Q: What does HSE06 give for Li2InSb (Fm-3m)?
A: The net moment is 0.0 μB per atom.